Simulation summary

| compound | symmetry | case | functional | remark | ΔQ (+2/+1) [amu^½ Å] | largest single-atom relaxation between charge states +2 and +1 [Å] |
|---|---|---|---|---|---|---|
| monoclinic HfO2 | P21/c | Cd on Hf's site, net spin 2 μB at charge +2 and 1 μB at charge +1 | HISS | the same atoms are lower as another defect | 3.51 | 0.17 |